HSEsol predicts that trigonal Zn₂MgN₂ in P3̄m1 has a calculated smallest direct gap of 1.448 eV.

DFT (LDA) gives the monoclinic ZnBeS₂ (112̄0) surface in Cm (5.4 Å thick) a calculated smallest direct gap of 2.300 eV.

DFT-r2SCAN gives the triclinic magnesium titanate (0 1 0) surface in P1̄ (9.7 Å thick) a calculated smallest direct gap of 3.769 eV. In experiments on bulk MgTiO3 (geikielite, R-3), the band gap is 3.7 eV.

WC predicts that a (112̄0)-oriented film of Ca₂SF₂ (~10 Å thick, indexed on the ordered crystal's axes) has a calculated smallest direct gap of 3.188 eV.

HSE12s predicts that the (11-20) surface of Na3LaCl6 in R-3 (10.5 Å film) has a calculated smallest direct gap of 5.772 eV.

DFT-HSE06 gives the orthorhombic AlSiP₃ (1 0 0) surface in Pnma (5.9 Å thick) (remark: doubtful: the cells may differ in a second way, such as a distortion that only some of them made, so their differences needn't come from the stated change) a calculated smallest direct gap of 1.970 eV.

optB86b-vdW gives a sheet of Hf2TiSe6 in P-31m (4 layers) (remark: doubtful: the gap is so narrow that the bands may be crossed or inverted) a calculated smallest direct gap of 0.563 eV.

DFT-HSE06 predicts that the (11-20) surface of LiSnBr3 in R3c (3.6 Å film) has a calculated smallest direct gap of 4.322 eV.

HSEsol gives Ca3HfZr2N6 in C2/m a calculated smallest direct gap of 1.679 eV and a hole mass (harmonic mean over directions) of 0.387 m_e.

HSE06+D3 gives a sheet of GaS2 in P-1 (3 layers) a calculated smallest direct gap of 2.200 eV and a hole mass (harmonic mean over directions) of 2.481 m_e.

DFT-HSE06 predicts that LiTl2GaF6 in P-3m1 has a calculated smallest direct gap of 6.196 eV.

N12-SX gives a (100)-oriented film of AgMgRbTe₂ (around 9 Å in thickness) a calculated smallest direct gap of 2.190 eV.

DFT-PBEsol predicts that orthorhombic PdK₂S₂ in Immm has a calculated smallest direct gap of 1.605 eV.

DFT-HSE06 gives the (100) surface of Mg2Cd3STe4 in Imm2 (9.0 Å film) a calculated smallest direct gap of 2.754 eV.

DFT-r2SCAN gives the tetragonal SnAg₂BeS₄ (1 0 0) surface in I4̄ (11.3 Å thick) a calculated smallest direct gap of 1.718 eV.

WC gives the monoclinic alumina (0 1 0) surface in P2₁/c (18.0 Å thick) a calculated smallest direct gap of 3.166 eV. Measurements on bulk Al2O3 (α (sapphire), R-3c) find a band gap of 8.8 eV.